r²SCAN+rVV10 gives the (201) face of orthorhombic potassium titanium telluride (K3TiTe3) [Cmce] a surface energy of 0.3 J/m2.

r2SCAN predicts that orthorhombic titanium vanadium chromium antimonide (Ti5VCrSb) [Pmm2] has a bulk modulus of 110 GPa.

r2SCAN gives orthorhombic K4BN2Cl [Fdd2] a volume of 27 Å³/atom.

r2SCAN predicts that orthorhombic Nb3C3Sb [Pmmm] has a volume of 16 Å³/atom.

r²SCAN+rVV10 gives monoclinic Sn4SiO10 [P2_1] a density of 6.22 g/cm³ and a cohesive energy of 5.27 eV/atom.

r2SCAN predicts that the (110) face of monoclinic strontium cobalt palladium silicide (Sr2CoPd2Si) [C2/m] has a work function of 2.3 eV.

r²SCAN+rVV10 gives tetragonal InLiPo2 [P-4m2] a net magnetic moment of 0.0 μB/atom.

PBEsol+DMFT at 600 K with a fixed double counting predicts that Mn3FeB2 [Fmm2] (double counting: fixed, bands: pbesol, kelvin: 600) has a magnetic ions' share of the states at the poorer edge of the gap by DMFT, taken as 0 if there is no gap or a wide band sets it of 0.00 %.